[HSE06-D3(BJ)//r2SCAN+rVV10] InF₃(011̄2) surface, reaction In(OCH3)2* + F* + Si(CH3)3(OCH3)(g) → In(OCH3)3* + SiF(CH3)3(g) at a top In atom (originally bonded to 6 F), A = 1.17 nm² per surface cell (remark: not checked against measurements): reaction energy of the ligand's uptake = -0.22 eV
[rev-vdW-DF2//r2SCAN+rVV10] amorphous-phase SiO₂, θ(F) = 4.1 nm⁻², reaction Si* + F* + HNMe2(g) → Si(NMe2)* + HF(g) at a top Si atom (originally bonded to 3 O and 1 F), A = 1.45 nm² per surface cell (remark: not checked against measurements; a state may be metastable; one patch of a glass that a learned potential made): reaction energy of the ligand's uptake = 0.67 eV
[ωB97M-V//r2SCAN+rVV10] fluorinated (1̄11) surface of monoclinic ZrO₂ with 18.0 F atoms per nm², reaction Zr(HCOO)2* + F* + HCOOH(g) → Zr(HCOO)3* + HF(g) at a top Zr atom (originally bonded to already come out onto the surface, 6.4 Å from its site, and has 6 F), for a reconstructed variant of the surface, lateral cell area 1.33 nm² (remark: not checked against measurements; includes a rearrangement of the surface; the surface has many rebuilt forms, and lower ones may exist; the surface is metastable, as it has a lower form): reaction energy of the ligand's uptake = -0.03 eV
[ωB97M-V//r2SCAN+rVV10] NiCl₂(101̄4) surface, reaction Ni(SMe2)* + SMe2(g) → Ni(SMe2)2* at a top Ni atom (originally bonded to 5 Cl), A = 1.44 nm² per surface cell (remark: not checked against measurements): reaction energy of the ligand's uptake = -0.49 eV
[RPBE//r2SCAN+rVV10] amorphous AlOF, reaction Al(CO)* + CO(g) → Al(CO)2* at a top Al atom (originally bonded to 4 F and 2 O), in a rebuilt form of the surface, 1.39 nm² cell (remark: not checked against measurements; a state may be metastable; one site of one small amorphous model): reaction energy of the ligand's uptake = 2.03 eV
[r2SCAN+rVV10] fluorinated wurtzite ZnO(101̄0) with 11.9 F/nm², reaction Zn(hfac)* + F* + Hhfac(g) → Zn(hfac)2* + HF(g) at a top Zn atom (originally bonded to 4 F and 1 O), A = 1.34 nm² per surface cell (remark: not checked against measurements; the surface is metastable, as it has a lower form): reaction energy of the ligand's uptake = -0.62 eV
[ωB97M-V//r2SCAN+rVV10] β-ZrF4(-111), reaction Zr* + F* + Hacac(g) → Zr(acac)* + HF(g) at a top Zr atom (originally bonded to 6 F), 1.80 nm² cell (remark: not checked against measurements): reaction energy of the ligand's uptake = -0.48 eV
[RPBE//r2SCAN+rVV10] bare MgO(100), reaction Mg(Me2amd)* + H(Me2amd)(g) → Mg(Me2amd)2* + H* (on O) (Me2amd = N,N'-dimethylacetamidinate) at a top Mg atom (originally bonded to 5 O), 1.41 nm² cell (remark: not checked against measurements; a state may be metastable): reaction energy of the ligand's uptake = 0.94 eV
[rev-vdW-DF2//r2SCAN+rVV10] CuCl(110) surface, reaction Cu* + CNCH3(g) → Cu(CNCH3)* at a top Cu atom (originally bonded to 3 Cl), A = 1.60 nm² per surface cell (remark: not checked against measurements; the whole slab distorted, so it may not be the real surface): reaction energy of the ligand's uptake = -1.36 eV
[rev-vdW-DF2//r2SCAN+rVV10] bare bixbyite In₂O₃(111) surface, reaction In(CF3COO)2* + CF3COOH(g) → In(CF3COO)3* + H* (on O) at a top In atom (originally bonded to 5 O), A = 1.78 nm² per surface cell (remark: not checked against measurements; a state may be metastable): reaction energy of the ligand's uptake = -1.53 eV
[ωB97M-V//r2SCAN+rVV10] LaCl₃(101̄0) surface, reaction La(OiPr)* + Cl* + iPrOH(g) → La(OiPr)2* + HCl(g) at a top La atom (originally bonded to 8 Cl), A = 1.96 nm² per surface cell (remark: not checked against measurements): reaction energy of the ligand's uptake = 0.34 eV
[r2SCAN+rVV10] fluorinated β-Ga₂O₃(010) with 11.6 F/nm², reaction Ga(OCH3)2* + F* + Si(CH3)3(OCH3)(g) → Ga(OCH3)3* + SiF(CH3)3(g) at a top Ga atom (originally bonded to 3 F and 2 O), A = 1.37 nm² per surface cell (remark: not checked against measurements; a state may be metastable; the surface is metastable, as it has a lower form): reaction energy of the ligand's uptake = -0.43 eV
[RPBE//r2SCAN+rVV10] pristine rutile SnO₂(110), reaction Sn* + Hhfac(g) → Sn(hfac)* + H* (on O) at a top Sn atom (originally bonded to 5 O), A = 1.29 nm² per surface cell (remark: not checked against measurements; sensitive to the slab's thickness): reaction energy of the ligand's uptake = -0.92 eV
[HSE06-D3(BJ)//r2SCAN+rVV10] amorphous-phase HfO₂, θ(F) = 6.7 nm⁻², reaction Hf* + F* + SiBr4(g) → HfBr* + SiFBr3(g) at a top Hf atom (originally bonded to 5 F and 1 O), A = 1.19 nm² per surface cell (remark: not checked against measurements; one patch of a glass that a learned potential made; the surface is metastable, as it has a lower form): reaction energy of the ligand's uptake = -0.46 eV
[RPBE//r2SCAN+rVV10] amorphous-phase Al₂O₃, θ(F) = 7.2 nm⁻², reaction Al(acac)2* + F* + Hacac(g) → Al(acac)3* + HF(g) at a top Al atom (originally bonded to 2 O and 2 F), A = 1.11 nm² per surface cell (remark: not checked against measurements; a state may be metastable; crowded by its periodic images; one patch of a glass that a learned potential made; the surface is metastable, as it has a lower form): reaction energy of the ligand's uptake = 0.70 eV
[RPBE//r2SCAN+rVV10] LiF(100) surface, reaction Li* + F* + H(Me2amd)(g) → Li(Me2amd)* + HF(g) (Me2amd = N,N'-dimethylacetamidinate) at a top Li atom (originally bonded to 5 F), A = 1.18 nm² per surface cell (remark: not checked against measurements): reaction energy of the ligand's uptake = 2.50 eV
[ωB97M-V//r2SCAN+rVV10] 5-fold site of α-AlF₃(011̄2), reaction Al* + pyridine(g) → Al(py)* (py = pyridine) at a top Al atom (originally bonded to 5 F), A = 1.92 nm² per surface cell (remark: not checked against measurements): reaction energy of the ligand's uptake = -2.22 eV
[rev-vdW-DF2//r2SCAN+rVV10] ScF₃(100) at its fivefold site, reaction Sc* + PMe3(g) → Sc(PMe3)* at a top Sc atom (originally bonded to 5 F), A = 1.62 nm² per surface cell (remark: not checked against measurements): reaction energy of the ligand's uptake = -1.50 eV
[HSE06-D3(BJ)//r2SCAN+rVV10] CoCl₂(101̄4) plus one CoCl₂ unit, reaction Co* + Cl* + CH4(g) → Co(CH3)* + HCl(g) at the added Co atom (originally bonded to 4 Cl), A = 1.49 nm² per surface cell (remark: not checked against measurements; another spin state is close in energy): reaction energy of the ligand's uptake = 1.84 eV
[RPBE//r2SCAN+rVV10] GaF₃(011̄2) at its fivefold site, reaction Ga* + F* + HCl(g) → GaCl* + HF(g) at a top Ga atom (originally bonded to 5 F), A = 2.01 nm² per surface cell (remark: not checked against measurements; a state may be metastable): reaction energy of the ligand's uptake = 0.17 eV
[rev-vdW-DF2//r2SCAN+rVV10] glassy HfOF₂, reaction HfBr* + F* + SiBr4(g) → HfBr2* + SiFBr3(g) at a top Hf atom (originally bonded to 6 F), A = 1.39 nm² per surface cell (remark: not checked against measurements; one site of one small amorphous model): reaction energy of the ligand's uptake = -0.24 eV
[RPBE//r2SCAN+rVV10] ZnF₂(110) plus one ZnF₂ unit, reaction Zn* + F* + SiCl4(g) → ZnCl* + SiFCl3(g) at the added Zn atom (originally bonded to 5 F), A = 1.65 nm² per surface cell (remark: not checked against measurements): reaction energy of the ligand's uptake = -0.79 eV
[r2SCAN+rVV10] HfF4(100) with one added HfF4 unit, reaction Hf* + F* + Zn(C2H5)2(g) → Hf(C2H5)* + ZnF(C2H5)(g) at the added Hf atom (originally bonded to 6 F), 1.52 nm² cell (remark: not checked against measurements): reaction energy of the ligand's uptake = 1.07 eV
[ωB97M-V//r2SCAN+rVV10] MgCl₂(101̄4) surface, reaction Mg* + Cl* + HCOOH(g) → Mg(HCOO)* + HCl(g) at a top Mg atom (originally bonded to 5 Cl), A = 1.56 nm² per surface cell (remark: not checked against measurements): reaction energy of the ligand's uptake = -0.17 eV